{"compound": "BC2GaK2", "space_group": "C2/m, monoclinic", "method": "HSEsol", "volume per atom [A^3/atom]": 14}